| crystal | case | functional | Bader effective charge of oxygen in the ground state [e] | O Bader charge (core-hole state, incl. hole charge) [e] | increase in the adsorbate's Bader electron population with the core hole (an overestimate of the charge transfer) |
|---|---|---|---|---|---|
| clean (111) surface of platinum | O atom (bonded to H and C) of intact adsorbed acetic acid, 0.94 nm⁻² coverage | r2SCAN on r2SCAN+rVV10 geometries | -1.23 | -0.79 | 0.48 |